- gas-phase dissociation ZnMe(OSiMe3)⁻ → ZnMe⁻ + OSiMe3: ωB97M-V//ωB97X-D3(BJ) (remark: not checked against measurements; the ion is at best metastable) dissociation energy at 0 K 3.72 eV